Calculated properties

Sr4H5F3 (P-43m); DFT-PBEsol; effective mass of electrons: 1.10 m₀